Q: What does DD-PBE0 on HSE06 geometries give for Ga on the Hf site complexed with a missing O atom in ordered Hf$_{0.5}$Zr$_{0.5}$O$_2$ (Pc, No. 7) (polar orthorhombic phase, Hf and Zr in alternate (001) planes, charge +2, spin 1/2, on the O site with 2 Hf and 1 Zr at a mean 2.11 Å, about C1 symmetry, nucleus: O with 2 Hf at 2.01 to 2.21 Å and 1 Zr at 2.15 Å, 2.7 Å from the atom with the most spin)?
A: The ¹⁷O isotropic hyperfine coupling constant is -5.62 MHz, the ¹⁷O dipolar hyperfine coupling T (A∥ = a$_{iso}$ + 2T) is -7.31 MHz, the C$_Q$(¹⁷O) is 1.74 MHz and the atomic spin population (Voronoi partitioning) is 0.040 electrons.

Q: What does r2SCAN+rVV10 on rescaled r2SCAN geometries give for Cl at an interstitial site in Nb$_4$N$_3$ (I4/mmm, No. 139) (lowest-energy site, Cl coordinated by 6 Nb and 12 N, Cl from HCl with H$_2$ as by-product) (remark: not checked against measurements)?
A: The solution energy without ZPE correction is 3.30 eV and the energy of dissolution (r2SCAN ZPVE included) is 3.31 eV.

Q: What does harmonic transition-state theory on RPBE//rev-vdW-DF2 give for the splitting of surface-bound Si$_3$H$_8$ into adsorbed SiH$_3$SiH$_2$SiH$_2$ and one hydrogen adatom on the silicon-terminated (10$\bar{1}$2) face of TaSi$_2$ precovered with 6.5 iodine atoms per square nanometer (supercell area of 1.53 nm²) (remark: the surface itself rearranges; the search may have missed a lower arrangement of the layer; the barrier may be far too high, as the top wasn't joined to the reactant; no saddle, as the path falls straight to the products; further bonds break past the saddle)?
A: The log10 of the unblocked reaction probability per gas-surface encounter at 300 °C (no blocking by the layer) is -33.4.

Q: What does DFT-r2SCAN give for Si substituting for C at the Si-core vacancy-type Frank partial dislocation in SiC (P6$_3$mc, No. 186) (polytype 4H, Burgers vector b = 1/4[0001], line sense ⟨11-20⟩, fault lying in (0001), best core structure located, defects 12.3 Å apart along the core) (remark: not checked against measurements)?
A: The ε(+1/0) − E$_{VBM}$ in the bulk is 0.07 eV.

Q: What does r2SCAN on HSE06 geometries give for Hf on Zr's site next to Ti on Zr's site in monoclinic ZrO2 (P21/c) (charge -2, spin 1, about C1 symmetry, nucleus: O with 2 Zr at 1.98 to 2.06 Å and 1 Ti at 2.15 Å, 2.15 Å from the atom with the most spin)?
A: The C$_Q$(¹⁷O) is -0.63 MHz and the atomic spin population (Voronoi partitioning) is 0.037 electrons.

Q: What does r2SCAN molecular dynamics give for one impact of a neutral 25 eV He atom on clean W(100) surface (normal incidence, impact line 0.55 Å from a top W atom and 1.49 Å from another W atom 1.5 Å below the top, slab at 0 K) (remark: not checked against measurements; one trajectory, not a mean)?
A: The number of substrate bonds left broken is 0.00.

Q: What does LAK on r2SCAN geometries give for a Ga atom (bonded to 5 O; 3.43 Å from the defect) at an O vacancy (charge 0; the missing O was bonded to 1 In and 3 Ga; nearest metals Ga at 1.5 Å, Ga at 2.0 Å, Ga at 2.4 Å, In at 2.5 Å and Ga at 3.2 Å) in a-In–Ga–Zn–O with cation ratio In:Ga:Zn = 1:4:1 (remark: such values missed their lab check; a learned potential made the glass; the sign means little, as η is near 1)?
A: The ⁷¹Ga quadrupolar coupling constant C_Q is -11.9 MHz.

Q: What does optB88-vdW//rev-vdW-DF2 give for the step Ta(N(CH$_3$)$_2$)4(NH$_3$)* → Ta(N(CH$_3$)$_2$)4(NH$_2$)* + H* on the (10$\bar{1}$1) facet of ε-TaN with N termination (remark: this method puts whole depositions too far uphill)?
A: The reaction energy for separately adsorbed reactants and products is -1.64 eV.

Task: estimate the PBE0-D3(BJ)//ωB97X-D3(BJ) result for the reactant complex (RC) for the ligand-exchange reaction TaH$_3$Cl$_2$ + AlH$_3$ → TaH$_4$Cl + AlH$_2$Cl in the gas phase (in the singlet electronic state) (remark: not checked against measurements).
Answer: H(298 K) − ΣH(free reactants, 298 K) -159.9 kJ mol⁻¹

Task: estimate the DFT-HSE06 result for B on Mg's site next to Ga on Mg's site in MgO (Fm-3m) (charge +1, spin 1/2, about Cs symmetry, nucleus: Mg with 6 O at 2.04 to 2.12 Å and 1 B at 2.53 Å, 2.53 Å from the atom with the most spin) (remark: this charge is never the stable one; the isotropic part lacks core polarization).
Answer: isotropic HFCC of magnesium-25 -3.90 MHz and anisotropic ²⁵Mg hyperfine coupling constant b (A∥ = a + 2b) -0.15 MHz

Q: What does r2SCAN+rVV10 give for the removal of one surface atom as IrO2(g) on O/Ir(111) with 11.8 O atoms nm⁻² adsorbed on the originally clean surface (0.76 nm² supercell) (remark: not checked against measurements; a rebuilt layer, which a real surface needn't reach; an upper bound)?
A: The lowest removal energy found among the sites, with any ligands supplied by the surface is 5.01 eV.

Q: What does r2SCAN+rVV10//rev-vdW-DF2 give for the reaction SiH2Cl2* → SiH2Cl* + Cl* on Ni-terminated δ-Ni2Si(100) (axes b < a < c) precovered with 5.7 Cl per nm² (supercell area of 1.05 nm²) (remark: not checked against measurements; the layer rearranges into a higher form than its reference, and a lower one may exist)?
A: The reaction energy for separately adsorbed reactants and products is -0.25 eV.

Task: estimate the r2SCAN on HSE06 geometries result for Lu on the Hf site complexed with Sn on the Hf site in monoclinic HfO$_2$ (P2$_1$/c, No. 14) (charge +1, spin 1, about C1 symmetry, nucleus: Lu with 7 O at 2.19 to 2.38 Å, part of the defect, 2.23 Å from the atom with the most spin) (remark: the isotropic part lacks core polarization).
Answer: isotropic ¹⁷⁵Lu hyperfine coupling a 11.6 MHz and anisotropic ¹⁷⁵Lu hyperfine constant b (A∥ = a + 2b) 7.35 MHz

Q: What does DFT-r2SCAN give for an O atom (bonded to 3 In; to 3 In and 1 Zn without the defect; 2.75 Å from the defect) at an O vacancy (charge 0; the missing O was bonded to 3 In; nearest metals In at 1.7 Å, In at 2.3 Å, In at 2.5 Å, In at 3.0 Å and In at 3.2 Å) in a-InZnO (In:Zn = 2:1) (remark: such values missed their lab check; a learned potential made the glass; the structure isn't a minimum in HSE06)?
A: The ¹⁷O C_Q is 4.19 MHz and the asymmetry η$_Q$ of the quadrupole coupling tensor is 0.68.

Task: estimate the rev-vdW-DF2 result for cyclo[CCCCHCH] adsorbate on Al-terminated D023-ZrAl$_3$(110) (remark: this method missed its lab check).
Answer: ΔE$_f$ [CH$_4$(g)/H$_2$(g) reference] 6.53 eV

Task: estimate the DD-r2SCAN result for Ga on Sn's site next to Sb on Sn's site in rutile SnO2 (P42/mnm) (in its lowest form at each charge) (remark: the supercell may bias an open shell's anisotropy; not checked against measurements).
Answer: rate of change of the formation energy with equibiaxial tensile strain in (001), charge +1, Fermi level at the top of the valence band 84 meV/% and rate of change of formation energy with axial tensile strain, stress applied along [100] only, charge +1, electron chemical potential at the valence band maximum 17 meV/%

Q: What does binary-encounter-Bethe (BEB) theory on G0W0 levels//ωB97X-D3(BJ) give for gaseous SbMe2Ph (name: dimethyl(phenyl)antimony) (remark: not checked against measurements)?
A: The energy of the electron-impact ionisation cross-section maximum is 66 eV.

Task: estimate the r2SCAN ΔSCF on r2SCAN+rVV10 geometries result for an F atom (in F5Mo; bonded to Mo; one of 2 alike) of reacted MoF6 (split into F5MoO (with O from the slab, on In) and F (on In)) on (111)-oriented bixbyite In$_2$O$_3$ with a bare surface (adsorption density 0.56 nm⁻²) (remark: not checked against measurements; other products may be lower).
Answer: initial-state component of the F 1s binding energy shift with respect to F bound to Mo in gaseous MoF$_6$ -0.67 eV

Task: estimate the rev-vdW-DF2 result for the band of the Si-H stretch of SiH bonded to three Si (the lower in wavenumber of 2 such; one mode per cell) at the reacting site after the step H2O(g) → OH* + H* (at two bonded surface atoms (bare Si and bare Si)) on otherwise H-covered Si(110) (1.3 nm² cell) (remark: the product may have lower forms).
Answer: average interatomic distance in the bonds that stretch 1.516 angstrom

Task: estimate the ωB97M-V//ωB97X-D3(BJ) result for the gas-phase dissociation YH(OiPr)2⁻ → YH(OiPr) + OiPr⁻ (remark: not checked against measurements).
Answer: dissociation energy (T = 0 K) 3.77 eV

Q: What does r2SCAN-D4/SMD//B3LYP-D4 give for the breaking of the silicon-silicon bond in Si(OH)$_3$-SiH$_2$SiH$_3$ (a molecular model of silicon) by the F⁻ ion in water (1 M etchant, 3 more waters treated explicitly, associative channel) (remark: this method missed its lab check)?
A: The complexation free energy at 25 °C (reactant complex minus separated reactants) is 2.8 kJ mol⁻¹, the ΔG‡(TS1) vs. separated reactants (Si–F formation, 25 °C) is 36.1 kJ mol⁻¹, the ΔG of the first intermediate (adduct) vs. separated reactants at 25 °C is 19.8 kJ mol⁻¹, the free energy of the Si–Si cleavage transition state TS2 at 25 °C relative to the reactants at infinite separation is 34.9 kJ mol⁻¹, the free energy of intermediate 2, with the bond cleaved and a new group on the centre, relative to the isolated reactants at 25 °C is 5.7 kJ mol⁻¹ and the ΔG(TS3, H transfer) vs. separated reactants at 25 °C is 3.3 kJ mol⁻¹.

Q: What does r2SCAN+rVV10 give for an O atom (in a molecule with no bond to the surface; bonded to C) of intact adsorbed benzaldehyde on Ru(0001), with a full layer of H in fcc hollows (coverage 0.99 per nm²)?
A: The O–C bond length is 1.21 angstrom and the height z (z = 0 at the top heavy atom of the adsorbate-free surface) is 3.6 angstrom.

Q: What does r2SCAN+rVV10 on rescaled PBEsol geometries give for the type A step (close-packed edge, {100}-type riser) between (111) terraces of Co (Fm$\bar{3}$m, No. 225) (obtained from the unreconstructed stepped (557) surface with single-layer steps and 12.0 Å terraces) (remark: this method missed its lab check)?
A: The ledge formation energy per edge repeat unit is 425 meV and the ledge energy per unit length is 171.7 meV/Å.

Task: estimate the r2SCAN + T-matrix and Boltzmann transport result for Cr on the Ga site in corundum-type Ga$_2$O$_3$ (charge state 0, 3 unpaired spins, defect concentration 1e20 cm⁻³, isotropic average) (remark: this method missed its lab check; leaves out scattering by the defect's spin or reorientation).
Answer: lattice thermal conductivity κ$_L$ at room temperature in the mass-only approximation for defect scattering 16.3 W/(m·K) and lattice thermal conductivity at room temperature with defect scattering from force-constant changes only 16.1 W/(m·K)

Task: estimate the r2SCAN on HSE06 geometries result for O on the N site complexed with H at an interstitial site in BN (F$\bar{4}$3m, No. 216) (charge +1, spin 1/2, about C3v symmetry, nucleus: N with 4 B at 1.54 to 1.57 Å, 4.54 Å from the atom with the most spin, mean of 3 alike) (remark: this charge is never the stable one).
Answer: e²Qq/h (¹⁴N) -0.18 MHz and atomic spin population (Voronoi partitioning) 0.009 electrons

Task: estimate the rev-vdW-DF2 result for the band of the skeletal bend at CH bonded to two C and Hf (mixed with the bend of CH bonded to two C and Hf; skeletal bend at Hf bonded to five C and three O; the higher in wavenumber of 2 such; 2 modes per cell) at the reacting site before the step O-Hf(C5H5)(OH)2* + H2O → O-Hf(OH)3* + CpH (earlier: HfCp(NMe2)3 binds at O-H and loses NMe2 as HNMe2, then H2O replaces the grafted group's NMe2 with OH, releasing HNMe2 (twice)) on α-cristobalite SiO2(101) with 4.9 single silanols per nm² (1.6 nm² cell) (remark: such values missed their lab check in r2SCAN+rVV10).
Answer: intensity-weighted harmonic frequency ΣI_iω_i/ΣI_i 833 cm⁻¹

Q: What does RPBE give for Si diffusion along the Σ5 (001) twist grain boundary in bcc Mo (remark: the same calculation in r2SCAN missed its lab check)?
A: The Si–V pair migration energy along [310] (Mo sites) is 1.25 eV, the Si–V pair migration energy along [$\bar{1}$30] (Mo sites) is 1.25 eV, the migration energy of the Si interstitial or interstitialcy along [310] is 1.43 eV and the migration energy of the Si interstitial or interstitialcy along [$\bar{1}$30] is 1.43 eV.

Q: What does PW6B95-D3(BJ)//ωB97X-D3(BJ) give for the Rh(PF$_3$)$_4$ + OH abstraction channel of the gas-phase O + RhH(PF$_3$)$_4$ reaction (remark: the same calculation in ωB97M-V missed its lab check on transition metals' reaction enthalpies)?
A: The ΔH of reaction at 298 K is -116.9 kJ mol⁻¹.

Q: What does PBEsol ΔSCF on r2SCAN+rVV10 geometries give for an O atom (in C5HF6O2; bonded to C, and to Cu of the surface; one of 2 alike) of reacted hexafluoroacetylacetone (enol) (split into C5HF6O2 (on Cu) and H (on O)) on Cu$_2$O(111) (clean surface) (adsorption density 0.81 nm⁻²) (remark: not checked against measurements; another termination may be more stable; the surface is metastable, as it has a lower form; includes a rearrangement of the slab; other products may be lower; less sure, as electrons probably drifted into a level that the hole pulls down)?
A: The ΔE$_B$(O 1s) vs. O bonded to C in gas-phase Hhfac is -1.56 eV.

Q: What does LAK on r2SCAN geometries give for an O atom (bonded to 1 In and 2 Ga; 2.88 Å from the defect) at an O vacancy holding one H (charge +1; as H on metal; the missing O was bonded to 3 In and 1 Ga; nearest metals Ga at 1.8 Å, In at 2.2 Å, In at 2.3 Å, In at 2.8 Å and Ga at 3.4 Å) in a-InGaO (In:Ga = 3:1) (remark: such values missed their lab check; a learned potential made the glass)?
A: The ¹⁷O C_Q is 4.63 MHz.

Q: What does harmonic transition-state theory on RPBE//rev-vdW-DF2 give for the reaction H2* → 2 H* on Si-terminated PtSi(011) (axes b < a < c) precovered with 11.4 F per nm² (1.58 nm² cell) (remark: the layer has a lower arrangement that the search missed; the surface itself rearranges; counts from the reactant's rearranged layer; the search may have missed a lower arrangement of the layer; may include a further rebuilding of the surface; the layer is metastable)?
A: The log10 of the unblocked reaction probability per gas-surface encounter at 300 °C (no blocking by the layer) is -17.1.

Task: estimate the BEEF-vdW on rescaled rev-vdW-DF2 geometries result for inward diffusion of B at the Sc-terminated ScSi(010) surface (axes c < a < b, 1.7 B atoms/nm², from its most stable site on the surface to that up to 2.15 Å deep) (remark: not checked against measurements).
Answer: overall ΔE‡ (no ZPE correction) 0.59 eV